At the BEEF-vdW + harmonic transition-state theory on rescaled rev-vdW-DF2 geometries and vibrations level, outward transport of nitrogen atoms at the ScSi (010) facet terminated by scandium (axes c < a < b, the most weakly bound atom of an adsorbed layer of 10.3 N atoms/nm² (6 per cell), with the others left on the surface, from its most stable site up to 2.15 Å deep to that on the surface) (remark: not checked against measurements) shows a log10 of the rate coefficient in 1/s at 200 °C of -0.6, a log10 of the rate coefficient in 1/s at 300 °C of 1.8 and a log10 of the rate coefficient in 1/s at 400 °C of 3.5.
According to RPBE + harmonic transition-state theory on rescaled rev-vdW-DF2 geometries and vibrations, outward transport of fluorine atoms at the Mo3Si (110) facet terminated by silicon (F adlayer at 10.3 at./nm² (7 at./cell), only the most weakly held atom starting below the surface, from its energetically preferred site within a depth of 2.15 Å to its preferred surface site) (remark: not checked against measurements; the saddle leads to a state with another adatom moved) has a log10 of the rate coefficient in 1/s at 200 °C of 10.6, a log10 of the rate coefficient in 1/s at 300 °C of 11.1 and a log10 of the rate coefficient in 1/s at 400 °C of 11.4.
At the r2SCAN+rVV10 + harmonic transition-state theory on rescaled rev-vdW-DF2 geometries and vibrations level, outward diffusion of N at the Si-terminated C49-TiSi2(021) surface (axes a < c < b, the most weakly bound atom of an adsorbed layer of 4.9 N atoms/nm² (4 per cell), with the others left on the surface, from its most stable site up to 2.37 Å deep to that on the surface) (remark: not checked against measurements; the real surface would probably be partly covered by its own adatoms) shows a log10 of the rate coefficient in 1/s at 200 °C of 5.3, a log10 of the rate coefficient in 1/s at 300 °C of 6.6 and a log10 of the rate coefficient in 1/s at 400 °C of 7.6.
According to RPBE + harmonic transition-state theory on rescaled rev-vdW-DF2 geometries and vibrations, inward transport of atomic fluorine at the IrSi (011) facet terminated by silicon (b<a<c axes, F at 1.3 atoms per nm², from the minimum-energy site in the 0–2.15 Å depth range to the minimum-energy site in the 2.15–4.3 Å depth range) (remark: not checked against measurements; a host atom moved far off its site; a whole plane shifted sideways, so it may depend on the slab's size) has a log10 of the rate coefficient in 1/s at 200 °C of 2.6, a log10 of the rate coefficient in 1/s at 300 °C of 4.3 and a log10 of the rate coefficient in 1/s at 400 °C of 5.5.
According to r2SCAN+rVV10 + harmonic transition-state theory on rescaled rev-vdW-DF2 geometries and vibrations, inward diffusion of O at the stepped Ir(211) surface (the most weakly bound atom of an adsorbed layer of 15.1 O atoms/nm² (11 per cell), with the others left on the surface, from its most stable site up to 2.15 Å deep to that 2.15 to 4.3 Å deep) (remark: not checked against measurements) has a log10 of the rate coefficient in 1/s at 200 °C of -30.0, a log10 of the rate coefficient in 1/s at 300 °C of -22.4 and a log10 of the rate coefficient in 1/s at 400 °C of -17.1.
At the r2SCAN+rVV10 + harmonic transition-state theory on rescaled rev-vdW-DF2 geometries and vibrations level, outward diffusion of B at the Ru(10-10) surface (1.4 B atoms/nm², from its most stable site up to 2.15 Å deep to that on the surface) (remark: not checked against measurements; a host atom moved far off its site) shows a log10 of the rate coefficient in 1/s at 200 °C of 4.7, a log10 of the rate coefficient in 1/s at 300 °C of 6.1 and a log10 of the rate coefficient in 1/s at 400 °C of 7.1.
At the transition-state theory on r2SCAN+rVV10 level, the reaction Si-O + H2 → Si-H + H-O of one molecule with one Si-O bond in non-crystalline Hf2Si2O5N2 (a single Si–O bond of 1.61 Å picked for a low-lying TS, where the attacked Si has 3 O and 1 N neighbours and the leaving O has 1 Si and 1 Hf, inclined at 97° to the bond) (remark: not checked against measurements; a learned potential made the glass; other bonds change too; may be several orders of magnitude too high; the search is unsure in glasses with a metal; includes the molecule's move from another atom, where it may react more easily; the attacked bond doesn't fully break; a higher saddle may lie on the way; no tunnelling or back reaction) shows a base-10 logarithm of the unimolecular rate constant in s⁻¹ for reaction of the pre-reactive complex at 25 °C of 0.9.
According to rev-vdW-DF2 + harmonic transition-state theory, B out-diffusion at the Si/Ti-terminated Ti5Si3(0001) surface (2.1 B/nm², subsurface (≤ 2.15 Å deep) → surface, most stable site of each) (remark: not checked against measurements) has a log10 of the rate coefficient in 1/s at 200 °C of -13.3, a log10 of the rate coefficient in 1/s at 300 °C of -8.7 and a log10 of the rate coefficient in 1/s at 400 °C of -5.5.
At the rev-vdW-DF2 + harmonic transition-state theory level, out-diffusion of hydrogen at the (111) face of palladium (the least strongly bound of 15.1 H/nm² adsorbed atoms (9 per cell), the others staying on the surface, from its preferred site 2.15 to 4.3 Å below the surface up to its preferred site in the top 2.15 Å, without quantum tunnelling) (remark: not checked against measurements) shows a log10 of the rate coefficient in 1/s at 200 °C of 9.3, a log10 of the rate coefficient in 1/s at 300 °C of 9.8 and a log10 of the rate coefficient in 1/s at 400 °C of 10.1.
At the r2SCAN+rVV10 + harmonic transition-state theory on rescaled rev-vdW-DF2 geometries and vibrations level, out-diffusion of nitrogen at the (110) face of tungsten (N adlayer at 10.5 at./nm² (6 at./cell), only the most weakly held atom starting below the surface, from its energetically preferred site within a depth of 2.15 Å to its preferred surface site) (remark: not checked against measurements; the saddle leads to a state with another adatom moved) shows a log10 of the rate coefficient in 1/s at 200 °C of -0.7, a log10 of the rate coefficient in 1/s at 300 °C of 1.7 and a log10 of the rate coefficient in 1/s at 400 °C of 3.4.